Simulation summary

rock-salt InP in Fm-3m
functional: LDA
energy of formation: -0.05 eV/atom
measured: InP (F-43m): formation enthalpy = -88.7 kJ/mol (298 K)

rhombohedral Na$_2$TaNbO$_6$ in R3, no. 146
functional: r2SCAN
computed smallest direct gap: 3.074 eV

hexagonal Co$_2$CuAl in P$\bar{6}$m2, no. 187
functional: WC
computed band gap: 0.00 eV

hexagonal Ca$_3$Ag$_3$PSb$_2$ in P$\bar{6}$, no. 174
functional: PET-OMat-S (machine-learned potential)
volume: 23.5 Å³/atom

Sr2CaSn3O9 in P4/mmm, at 4.5 GPa
functional: PBEsol
volume: 12.9 Å³/atom

monoclinic Fe$_7$Co$_5$Ni$_2$ in P2/m, no. 10
functional: PET-OMat-S (machine-learned potential)
shear modulus (Hill average): 48.71 GPa
Young's modulus (Hill average): 133.1 GPa
Poisson's ratio (Hill average): 0.366
longitudinal speed of sound in a polycrystal: 5.272 km/s
transverse speed of sound in a polycrystal: 2.421 km/s
elastic Debye temperature: 360.3 K

tetragonal EuHg$_2$Cd$_2$ in P4$_2$/mnm, no. 136
functional: PBE+U
largest spin moment on one atom: 6.770 μB

B2 YZn in Pm$\bar{3}$m, no. 221
functional: PBE
remark: without LO-TO splitting
top optical phonon: 150 cm-1